Q: What does phonons alone in PBEsol, at 300 K give for Br2Cu2KSr2 (#187)?
A: The electron MFP at 300 K is 12.3 nm.

Task: estimate the phonons alone in PBEsol, at 300 K result for Pd3Ti (#139).
Answer: electron MFP at 300 K 21.9 nm

Q: What does phonons alone in PBEsol, at 300 K give for AgHSr (#63)?
A: The electron MFP at 300 K is 7.2 nm.

Q: What does phonons alone in r2SCAN, at 300 K give for HfWTc2 (Fm-3m)?
A: The electron MFP at 300 K is 31.2 nm.